Calculated properties

Within r2SCAN meta-GGA, MoNi₆Si in Fm3̄m is found to have a density of 8.91 g/cm³, an energy above competing phases of 136 meV/atom, a cohesive energy of 4.89 eV/atom and a states at Fermi level of 0.67 per eV per atom. Within r2SCAN meta-GGA, InAl3N4 in Cm is found to have a density of 4.50 g/cm³, an energy above competing phases of 85 meV/atom and a cohesive energy of 5.20 eV/atom. CaScMg₇Sn in Amm2 was studied in r2SCAN meta-GGA, where its density equals 2.55 g/cm³, its energy above competing phases equals 43 meV/atom, its cohesive energy equals 2.31 eV/atom and its states at Fermi level equals 0.51 per eV per atom. Within HSE06 hybrid DFT, Gd₇Cu₁₆ZnO₃₂ in P1 is found to have a density of 7.25 g/cm³ and an energy above competing phases of 39 meV/atom. Within r2SCAN meta-GGA, Si9O4N7 in P21 is found to have a density of 2.74 g/cm³, an energy above competing phases of 32 meV/atom and a cohesive energy of 6.01 eV/atom. Within r²SCAN+rVV10, Ta₄PdPb in P4/nmm is found to have a density of 14.81 g/cm³, an energy above competing phases of 109 meV/atom, a cohesive energy of 6.79 eV/atom and a states at Fermi level of 0.72 per eV per atom. Zn₃₁SnTe₃₂ in P4̄3m was studied in r²SCAN+rVV10, where its density equals 5.66 g/cm³, its energy above competing phases equals 24 meV/atom and its cohesive energy equals 2.62 eV/atom. Al₃AsP₂ in Cmc2₁ was studied in r²SCAN+rVV10, where its density equals 2.86 g/cm³, its energy above competing phases equals 7 meV/atom and its cohesive energy equals 4.26 eV/atom. Within r²SCAN+rVV10, La4Pd2HfTe8 in I-4 is found to have a density of 7.24 g/cm³, an energy above competing phases of 154 meV/atom and a cohesive energy of 4.87 eV/atom. Ag₂Mn(CO₃)₂ in R3̄ was studied in r²SCAN+U+rVV10, where its density equals 5.20 g/cm³ and its energy above competing phases equals 30 meV/atom. Within r²SCAN+rVV10, AlAsSe in Pm is found to have a density of 3.77 g/cm³, an energy above competing phases of 79 meV/atom and a cohesive energy of 3.78 eV/atom. Experiment gives ZnCr2S4 (Fd-3m) a density of 4.04 g/cm³ (kalininite). kalininite (zinc thiochromite) was studied in r2SCAN meta-GGA, where its density equals 3.95 g/cm³, its energy above competing phases equals -46 meV/atom and its cohesive energy equals 3.97 eV/atom. Within r2SCAN meta-GGA, ordered Hf₀.₅Ti₀.₅F₃ in Fm3̄m is found to have a density of 4.08 g/cm³, an energy above competing phases of 50 meV/atom and a cohesive energy of 5.76 eV/atom. Within r2SCAN meta-GGA, Cu₁₆Ta₃Nb₁₂WO₄₈ in P2 is found to have a density of 5.48 g/cm³, an energy above competing phases of 54 meV/atom, a cohesive energy of 5.98 eV/atom and a states at Fermi level of 0.15 per eV per atom. Ni6InTe2 in I4mm was studied in r2SCAN meta-GGA, where its density equals 8.81 g/cm³, its energy above competing phases equals 38 meV/atom, its cohesive energy equals 3.99 eV/atom and its states at Fermi level equals 0.53 per eV per atom. Within r2SCAN meta-GGA, YFe₅Ge in P4/nmm is found to have a density of 7.02 g/cm³, an energy above competing phases of 74 meV/atom, a cohesive energy of 4.68 eV/atom and a states at Fermi level of 0.78 per eV per atom.